Computed values

wurtzite GaN [P6₃mc], Fe substitutional on Ga next to a N interstitial, charge 0, spin 2, about Cs symmetry, nucleus: Fe with 5 N at 1.77 to 2.06 Å, part of the defect and with the most spin
functional: HSE06
remark: transition-metal guests' couplings missed their lab check; the orbital term is left out, and may be large
⁵⁷Fe hyperfine coupling constant A1 (principal values A1, A2, A3 in order of increasing magnitude): -11.6 MHz
⁵⁷Fe hyperfine coupling constant A2 (principal values A1, A2, A3 in order of magnitude): -12.5 MHz
largest-magnitude principal component of A(⁵⁷Fe): -21.8 MHz
core-electron contribution to the iron-57 contact hyperfine constant: -28.9 MHz